formula; system; theory; remark; result
α-cristobalite SiO2(101) with 4.9 single silanols per nm²; "O atom (in C5H13OSi; bonded to C and Si; accepting 2 H bonds from O) of the adsorbed product of the step O-SiMe2(NMe2)* + iPrOH → O-SiMe2(OiPr)* + HNMe2 (earlier: SiMe2(NMe2)2 binds at O-H and loses NMe2 as HNMe2), coverage 0.61 per nm²"; r²SCAN ΔSCF on r²SCAN+rVV10 geometries; "not checked against measurements; the product may have lower forms"; "core-level O 1s binding-energy shift (relative to O bonded to H and C in gaseous iPrOH) -0.40 eV; initial-state part of the O 1s shift (relative to O bonded to H and C in gaseous iPrOH) 1.30 eV; final-state (screening) part of the O 1s shift (relative to O bonded to H and C in gaseous iPrOH) -1.70 eV"
HfO2 on Si(001) with an interfacial SiO2 layer; "O atom (bonded to 2 Si at 1.60 to 1.70 Å with an angle of 152°; 2.3 Å from the defect's centre; 1.0 Å into the amorphous SiO2 from the Si/SiO2 interface at the channel's upper face) at interstitial H (charge -1; 0.9 Å into the amorphous SiO2 from the Si/SiO2 interface at the channel's upper face) in a stack"; HSE06 ΔSCF; "atoms' shifts narrowly missed their lab check; one small model of the interface"; ΔEB(O 1s) relative to the same atom in the defect-free system -1.08 eV
low-density amorphous InGaZnO4 (5.24 g/cm³); "O atom (neighbours Ga at 1.87 Å (which has 4 O), In at 2.06 Å (4 O), Zn at 2.14 Å (4 O); 2.46 Å from the defect) at an O vacancy (charge +2; the missing O was bonded to 2 Ga and 1 Zn; nearest metals Zn at 1.7 Å, Ga at 2.6 Å, Ga at 2.8 Å, Ga at 3.6 Å and Ga at 3.7 Å)"; LAK ΔSCF on r²SCAN geometries; "not checked against measurements; a learned potential made the glass; includes a lasting rearrangement of the glass; without the cell's charged background, about 0.2 eV higher per unit of positive charge"; EB(O 1s) − ⟨EB(O 1s, defect-free film)⟩ 0.95 eV
amorphous multicomponent oxide with In, Ga and Zn cations in a mole ratio of 2:2:1; "O atom (neighbours Ga at 1.92 Å (which has 4 O), In at 2.15 Å (6 O), In at 2.36 Å (6 O), In at 2.39 Å (6 O); 2.35 Å from the defect) at interstitial H (charge -1; as H on metal; nearest metals Ga at 1.5 Å, Ga at 2.5 Å, In at 2.6 Å, In at 3.0 Å and In at 3.1 Å)"; LAK ΔSCF on r²SCAN geometries; "not checked against measurements; a learned potential made the glass; usually not the lowest form at this charge; includes a lasting rearrangement of the glass; without the cell's charged background, about 0.2 eV higher per unit of positive charge"; EB(O 1s) − ⟨EB(O 1s, defect-free film)⟩ -0.24 eV